[r2SCAN+rVV10] C12H17AlK4O18 (P-1): electron density of states mass = 9.3 m_e, effective density of conduction states at 300 K = 7.1e+20 per cm³, distance to the next conduction band = 0.04 eV, hole mass = 5.4 m_e, hole density of states mass = 5.9 m_e, effective density of valence states at 300 K = 3.6e+20 per cm³
[r2SCAN+rVV10] Na4Sc3CrTe8 (R-3m): electron density of states mass = 0.91 m_e, effective density of conduction states at 300 K = 2.2e+19 per cm³, distance to the next conduction band of its spin = 0.35 eV, hole mass = 0.44 m_e, hole density of states mass = 1.0 m_e, effective density of valence states at 300 K = 2.5e+19 per cm³
[DFT (r2SCAN)] SrZrO3 (Cmcm): electron density of states mass = 0.87 m_e, effective density of conduction states at 300 K = 2e+19 per cm³, distance to the next conduction band = 0.09 eV, hole mass = 2.6 m_e, hole density of states mass = 4.7 m_e, effective density of valence states at 300 K = 2.6e+20 per cm³
[DFT (r2SCAN)] Li3Ca2PaS6 (C2/m): electron density of states mass = 16 m_e, effective density of conduction states at 300 K = 1.7e+21 per cm³, distance to the next conduction band = 0.12 eV, hole mass = 1.9 m_e, hole density of states mass = 6.6 m_e, effective density of valence states at 300 K = 4.3e+20 per cm³